Simulation summary

InLa2H in P4/nmm | DFT-LDA | density ρ 6.72 g/cm³ | E_compound − E_competing phases 57 meV atom⁻¹ | density of states at the Fermi energy 0.65 per eV per atom
GaAl4P5 in R3m | r²SCAN+rVV10 | lattice thermal conductivity along the a axis at 300 K from the Boltzmann transport equation with r2SCAN 64.41 W/m·K | κ_lat,b (300 K, BTE, r2SCAN) 64.41 W/m·K | c-axis lattice thermal conductivity at 300 K from the Boltzmann transport equation with r2SCAN 31.11 W/m·K | thermal-conductivity-weighted median phonon mean free path at 300 K from r2SCAN BTE calculations 223.8 nm | lattice contribution to the thermal conductivity at 300 K (directional average, single isotope per element, r2SCAN + BTE) 54.03 W/m·K | Γ_4ph/Γ_total of heat-carrying phonons at 300 K (r2SCAN, BTE) 7.1 %
4H-InSb in P63mc | HSE06 hybrid DFT (remark: without spin-orbit coupling) | calculated bandgap 0.3 eV [measured: InSb (ZnS type, F-43m): band gap 0.17 eV (298 K)]
MnCdO2 in R-3m | r²SCAN+U | bulk elastic modulus 155 GPa
MoWTiO8 in P21, gap: HSE06, wavelength: 589, thickness: 500 | r²SCAN+rVV10 with independent particles and HSE06's gap, where absorption reaches 1 per μm (remark: 0.35 eV above the gap) | photon energy at α = 1 × 10⁴ cm⁻¹ 3.52 eV
Zn4Zr5 in I4/mmm | r2SCAN meta-GGA | net transport spin polarization along the majority-spin direction 0.00 % | ωp,min over all directions 1.47 eV | max. eigenvalue of the ωp tensor 2.76 eV | resistivity–mean free path product 29.4 10⁻¹⁶ Ω m² | product of bulk resistivity and mean free path along the most favourable axis 23.4 10⁻¹⁶ Ω m² | highest ρλ among the transport axes 60.2 10⁻¹⁶ Ω m²
platinum pernitride (PtN2) in Pa-3 | r2SCAN meta-GGA | atomic volume 9 Å^3/atom
La4Bi2Sb in I-42d, (310) surface | DFT (PBEsol) | surface energy σ 0.9 J/m²
Sc3LuO6 in Ia-3 | PBE0 (remark: without LO-TO splitting) | highest phonon wavenumber at q = 0 (without LO–TO splitting) 666 cm⁻¹
tungsten trioxide (WO3) in Pbcm | AMSET without the carriers' screening of phonons (r²SCAN's bands fitted to HSE06's, with spin-orbit coupling) | Fröhlich scattering fraction for electrons in the impurity-free crystal at 900 K 87 % | n-type power factor anisotropy at 900 K (AMSET, best-axis peak over worst-axis value at the same doping) 4.0 | maximum n-type power factor along the best axis at 900 K (AMSET) 14.9 μW/(cm K²) | AMSET n-type conductivity at 900 K for n = 10¹⁹ cm⁻³ 17 S/cm | AMSET-calculated mobility at 900 K for an electron concentration of 10¹⁹ cm⁻³ 10 cm² V⁻¹ s⁻¹
Al2AgLiNa4F12 in R3 | r2SCAN meta-GGA | bulk elastic modulus 56 GPa
GaAu4Pt2 in P4/mmm | r²SCAN, from the Fermi surface | directionally averaged Drude plasma energy 7.64 eV
magnesium bismuthide (Mg3Bi2) in I-42d | r2SCAN meta-GGA | net magnetic moment μ 0.0 μ_B/atom
BiPbBaAsF4 in P3m1 | HSE06 with spin-orbit coupling | CBM k-linear spin-splitting strength (HSE06+SOC) 2.46 eV Å | overall proportion of CBM spin polarization along one axis from HSE06 50 % | difference between the minimum direct gap and the fundamental gap (HSE06+SOC) 0.00 eV | overall uniaxial spin fraction at the valence band maximum in HSE06 50 % | valley splitting at the valence band maximum (HSE06) 0.000 meV | Rashba character of the spin texture around the conduction band minimum in HSE06 100 %
ScAu2LuSe2S2 in Pmc21, (100) surface plane | r2SCAN meta-GGA | surface energy σ 0.6 J/m²
BaSr5Zn6C12N24 in C222 | HSEsol | calculated fundamental gap including spin–orbit effects 4.85 eV | density ρ 3.95 g/cm³ | E_compound − E_competing phases 48 meV atom⁻¹
Tb5P2S3 in Immm | r2SCAN meta-GGA | spectral width of the transparent region above the lowest plasmon frequency 0.04 eV | spectral width of the hyperbolic region 0.00 eV | C* value in CIELAB colour space 28 | CIELAB L* 41 | color coordinate a* 25 | CIELAB yellow-blue coordinate b* -13
Ta7Ti in R-3m | DFT (PBEsol) | net magnetic moment μ 0.0 μ_B/atom
ScBiTe3 in C2/c | r²SCAN+D4 | formation energy per atom -0.8 eV/atom
CdTlAsSe3 in Pmn21, (110) surface plane | r²SCAN+rVV10 | VBM depth below vacuum 5.5 eV
Mg7Sc3N2 in P-3m1 | r2SCAN meta-GGA | calculated bandgap 0.0 eV
GaRbCs2OS2 in P21/c, (001) surface plane | r2SCAN meta-GGA (remark: perhaps lowered by a distortion) | surface energy σ 0.2 J/m²
Mo2V4C5 in C2/m, spin-orbit: if heavy | r2SCAN meta-GGA | logarithmic moment ω_log of the Eliashberg spectral function at the r2SCAN level, after any spin-orbit correction 34.4 meV | clean-limit London penetration depth (r2SCAN, with any spin-orbit correction) 70 nm | coherence length ξ of the defect-free superconductor from r2SCAN, with any correction for spin-orbit interaction 167 nm | r2SCAN Fermi-surface spread of the superconducting gap Δk, including any spin-orbit correction 52 % | r2SCAN λ⟨ω²⟩ with spin-orbit correction where applied 918 meV²
NiPt4S5 in P42/mmc, temperature: 300 | r2SCAN meta-GGA | lattice thermal conductivity along the most conductive direction at 300 K (BTE, r2SCAN) 46.66 W/m·K | lattice contribution to the thermal conductivity at 300 K (directional average, single isotope per element, r2SCAN + BTE) 36.99 W/m·K | Γ_4ph/Γ_total of heat-carrying phonons at 300 K (r2SCAN, BTE) 7.0 % | thermal-conductivity-weighted median phonon mean free path at 300 K from r2SCAN BTE calculations 133.3 nm | lattice thermal conductivity along the a axis at 300 K from the Boltzmann transport equation with r2SCAN 46.66 W/m·K | κ_lat,b (300 K, BTE, r2SCAN) 46.66 W/m·K